Simulation summary

## CdGa4As4Se in R3m, Ga vacancy, site 3a at 0 0 0.2
r2SCAN with HSE06 band edges results
remark: further charges may be stable
transition level above valence band (+1/-2): 0.39 eV
transition level below conduction band (+1/-2): 0.72 eV
transition level above valence band (-2/-3): 0.75 eV
transition level below conduction band (-2/-3): 0.36 eV

## Y3Ag2Al7 in R-3m, (10-11) surface, ending in half a plane of Y over Al
r2SCAN meta-GGA results
outer atoms move out from slab middle (Y): -0.41 Å

## chalcopyrite CuInSe2 in I-42d, Se on In's site
r2SCAN with HSE06 band edges results
emission width at 300 K (hole capture at charge 0): 0.18 eV

## Hf0.233Zr0.767S3 in No. 11, randomly mixed alloy
r2SCAN+rVV10 results
mixing energy: 0.1 meV/atom
interaction parameter: 0.002 eV per shared site
density: 4.14 g/cm³
volume above Vegard's law: 0.0 %

## (100) thallium tetrafluoroborate surface in No. 62, top layer F (out of BF3), then BF2 (out of BF3), TlF, TlF, BF3, BF3 and TlF, from the bulk band edges
r2SCAN meta-GGA results
electron affinity: 2.8 eV

## (112) La2Pd3AlSi4 surface in No. 115, top layer Pd, then Si
r2SCAN meta-GGA results
surface energy: 1.2 J/m2

## Ba2Sn in No. 225, barium vacancy hopping, ion charge: 2, path: the easiest
HSE06 on a learned potential's paths results
migration barrier: 0.51 eV

## Ni3Rh3S8 in No. 166, dilute limit of Pd doping
r2SCAN meta-GGA results
remark: it replaces Ni
heat of solution at saturation: 0.29 eV
change of volume: 2.5 Å³ per solute atom

## (100) VGa surface in No. 123, top layer V, then Ga and, on the other side, top layer Ga, then V
r2SCAN meta-GGA results
mean surface energy: 1.85 J/m²
mean tensile surface stress averaged over directions: 0.5 N/m

## zinc citrate dihydrate in No. 2
r2SCAN+rVV10 results
exfoliation energy: 18.5 meV/Å²
exfoliation energy: 25 meV/atom
layer ionisation energy: 6.69 eV
layer electron affinity: 1.65 eV

## AgBiFe2O6(O2) in No. 1, (111) facet, top layer O, then half a plane of O and FeO, from the bulk band edges
HSE06 hybrid DFT results
electron affinity: 5.1 eV

## Mn2O(BO3) in P21/c, (10-1) surface, ending in Mn2O3B over O, from the bulk band edges
HSE06 hybrid DFT results
electron affinity: 3.1 eV

## Ba3Nb16O23 in No. 65, (Ba_Nb + Nb_Ba) defect complex, charge: 0
r2SCAN meta-GGA results
remark: ends as another defect, in which an exchanged atom lies far from the site that it was given
energy to exchange two nearby atoms: 7.02 eV

## (10-11) yttrium carbodiimide surface in No. 167, top layer CN2, then N
r2SCAN meta-GGA results
surface energy: 0.8 J/m2

## (100) NaAu(CN3S2)2·3H2O surface in No. 2, top layer HO (out of NSHO2), then 2 H (out of N2H2), 2 N (out of N2H2), NSO (out of NSHO2) and N, from the bulk band edges
r2SCAN+rVV10 results
ionization energy: 5.7 eV

## ScInO3 in R-3, Mg on Sc's site
r2SCAN with HSE06 band edges results
emission width at 300 K (electron capture at charge 0): 0.63 eV